[MACE-MPA-0 (machine-learned potential)] Sc3NiZn2 (P4/mmm), (110) surface, 9.1 Å film: E_surf = 1.20 J m⁻²
[optB88-vdW] tetragonal SrMgTiPt2 (I-4m2), Ca_Mg, substitution level 1/5: DOS near E_F (about ±0.4 eV) = 0.892 states/eV per atom
[DFT-r2SCAN] cubic MnRuIrGe (F-43m): DOS near E_F (about ±0.4 eV) = 0.488 states/eV per atom, spin polarisation in the vicinity of the Fermi level = 89.30 %, largest on-site spin moment = 3.694 μ_B
[DFT (LDA)] hexagonal YCu3Ga2 (P6_3/mmc), Si_Ga, substitution level 1/12: DOS near E_F (about ±0.4 eV) = 0.423 states/eV per atom
[DFT-HSE06] Hf2Zn3In (Fmmm), neutral In-on-Hf antisite (next to 2 Hf, 2 In and 10 Zn), 36-atom cell, from the pure elements (remark: doubtful: it includes the strain energy of another functional's geometry): formation energy E_f = 1.28 eV
[HSE06+D3(BJ)] rhombohedral NbSeTe (R3m), 2D slab, 1 layer thick: DOS near E_F (about ±0.2 eV) = 0.813 states/eV per atom
[DFT-r2SCAN] enargite-type Cu3SbS4, Cr_Cu (site 1 of 2), substitution level 1/12: DOS near E_F (about ±0.4 eV) = 0.401 states/eV per atom
[r2SCAN+rVV10] cubic Sc2MnS4 (Fd-3m), neutral Li_i, 28-atom supercell (remark: not the ground state; doubtful: the moment doesn't fit the electron count, so bands are partly filled on this k-mesh): net μ_spin per cell = 19.12 μ_B, largest on-site spin moment = 4.310 μ_B